{"formula": "ScTi2ZnC", "sg": "P4/mmm", "xc": "DFT (r2SCAN)", "lightness in the CIE L*a*b* color space": 76, "a* coordinate in CIELAB color space": 0.00, "CIELAB b*": -1, "CIE 1976 a,b chroma": 1}
{"formula": "TaNb", "sg": "Fd-3m", "xc": "DFT (r2SCAN)", "σ_abs/V for a small spherical nanoparticle in water at λ = 400–700 nm [μm²/μm³]": 15, "σ_abs/V for a small spherical nanoparticle in water at λ = 700–1350 nm [μm²/μm³]": 4.5}
{"formula": "triclinic LiSrP3O9", "sg": "P-1", "xc": "DFT (r2SCAN)", "45 component of the elastic stiffness tensor in Voigt notation [GPa]": 4.1, "46 component of the elastic stiffness tensor in Voigt notation [GPa]": 0.0, "56 component of the elastic stiffness tensor in Voigt notation [GPa]": 8.1}
{"formula": "LaLuNi2Al4", "sg": "Amm2", "xc": "DFT (r2SCAN)", "maximum ρλ over the transport axes [×10⁻¹⁶ Ω m²]": 28.7}
{"formula": "hexagonal HfCu2Zn3", "sg": "P63/mmc", "xc": "DFT (r2SCAN)", "450 nm reflectance [%]": 41, "550 nm reflectance [%]": 61, "633 nm reflectance [%]": 64, "650 nm reflectance [%]": 65}
{"formula": "orthorhombic FeNb4Te4", "sg": "Pbam", "xc": "r2SCAN+rVV10", "density of states at the Fermi energy [per eV per atom]": 0.44}
{"formula": "monoclinic Ag2Te2S", "sg": "C2/m", "xc": "r2SCAN+rVV10", "compression modulus [GPa]": 52}
{"formula": "monoclinic Er2Mo2C3", "sg": "C2/m", "xc": "DFT (r2SCAN)", "lightness in the CIE L*a*b* color space": 71, "a* coordinate in CIELAB color space": 1, "CIELAB b*": 1, "CIE 1976 a,b chroma": 1}